Computed values

According to r²SCAN+rVV10, KNaPuBr6 (P-31c) has a site moments (Pu) of 4.01 μB and a site moments (Br) of -0.03 μB.

According to r²SCAN+U, La2CoFeO6 (R-3) has a site moments (Co) of 0.23 μB, a site moments (Fe) of 3.91 μB and a site moments (O) of 0.08 μB.

According to r2SCAN, Ce2CoRu3 (R-3m) has a site moments (Ce) of -0.34 μB, a site moments (Co) of 1.81 μB and a site moments (Ru) of 0.35 μB.

According to r2SCAN, Li4RhHfO6 (C2) has a site moments (Rh) of 0.53 μB.

At the r2SCAN level, Au2Am(SO4)4 (C2/m) shows a site moments (Am) of 5.59 μB.

According to r2SCAN, FePd4Pt4 (I4/mmm) has a site moments (Fe) of 3.56 μB, a site moments (Pd) of 0.40 μB and a site moments (Pt) of 0.46 μB.

At the r²SCAN+U+rVV10 level, Mo2OCl8 (C2/m) shows a site moments (Mo) of 0.60 μB and a site moments (O) of -0.25 μB.

According to r²SCAN+U+rVV10, potassium tetrachloromanganate(II) (K2MnCl4) (P21/c) has a site moments (Mn) of 4.32 μB.

According to r²SCAN+rVV10, Rb2EuCl5 (Pnma) has a site moments (Eu) of 6.17 μB.

According to r²SCAN+U, MgTaMoO6 (P42nm) has a site moments (Mo) of 0.56 μB.

At the r2SCAN level, Sc3HfIn4 (Pmma) shows a site moments (Hf) of 0.57 μB.

According to r²SCAN+U, RbBaCrF6 (Imma) has a site moments (Cr) of 2.39 μB.